First-principles data

With r2SCAN, we obtain for Cs2RbIn9 [I-4m2, #119] a mean atomic volume of 35.6 Å³/atom. With MACE-MPA-0 (machine-learned potential), we obtain for CaMgAuAl [C2/m, #12] a mean atomic volume of 22.2 Å³/atom. Calculations on Cs2AgCuBr3Cl3 [Fmm2] with SG4 yield a mean atomic volume of 29.0 Å³/atom. Calculations on Zr4FeGa [P4/mcc, #124] with MACE-MPA-0 (machine-learned potential) yield a mean atomic volume of 19.7 Å³/atom. With PBEsol, we obtain for Sn3TeO4Br2 [Amm2] a mean atomic volume of 18.8 Å³/atom. Calculations on Ag3AuCd2O8 [P-1, #2] with MACE-MPA-0 (machine-learned potential) yield a mean atomic volume of 13.1 Å³/atom. With r2SCAN, we obtain for Pd2Au5Ag2 [C2/m, #12] a mean atomic volume of 16.9 Å³/atom. With GFN1-xTB (tight binding), we obtain for Cu2ZnBr4 [P-42m, #111] a mean atomic volume of 27.0 Å³/atom. Calculations on Ba3PbTi2Nb2O12 [I4mm, #107] with MACE-MPA-0 (machine-learned potential) yield a mean atomic volume of 13.8 Å³/atom. With HSE06, we obtain for RbBrF2 [R-3m, #166] a mean atomic volume of 28.0 Å³/atom. With r2SCAN, we obtain for Lu4Te3O4 [C2/m, #12] a mean atomic volume of 19.7 Å³/atom. Calculations on In2BiO2 [Fmmm, #69] with PBEsol yield a mean atomic volume of 18.7 Å³/atom. Calculations on CaBi2S4 [R-3m, #166] with SevenNet-0+D3(BJ) (machine-learned potential) yield a mean atomic volume of 24.7 Å³/atom. Calculations on Mg5Cu4Zn [P4/mmm] with r2SCAN yield a mean atomic volume of 15.5 Å³/atom. Calculations on ZrPt6Cu [P4/mmm, #123] with PBEsol yield a mean atomic volume of 15.1 Å³/atom. With r2SCAN, we obtain for Zr5S4 [I4/m, #87] a mean atomic volume of 20.6 Å³/atom. With r2SCAN, we obtain for Ca6SnSiO2 [Pmma, #51] a mean atomic volume of 21.7 Å³/atom. Calculations on Sr4InAu3N4 [I4mm, #107] with PBEsol yield a mean atomic volume of 18.5 Å³/atom. Calculations on Li4Cd4TiAg [P4/m] with PBEsol yield a mean atomic volume of 17.7 Å³/atom. With HSE06, we obtain for Rb6TeSF2 [Fm-3m, #225] a mean atomic volume of 32.4 Å³/atom. With MACE-MPA-0 (machine-learned potential), we obtain for CaMgHg2As2 [P1] a mean atomic volume of 25.1 Å³/atom. Calculations on ordered SiSe0.75S0.25 [P1, #1] with r2SCAN+rVV10 yield a mean atomic volume of 23.9 Å³/atom. Calculations on BaCrS2 [P4/nmm, #129] with r2SCAN+rVV10 yield a mean atomic volume of 24.0 Å³/atom. Calculations on CaZnGe2N4 [I-4, #82] with r2SCAN yield a mean atomic volume of 12.5 Å³/atom.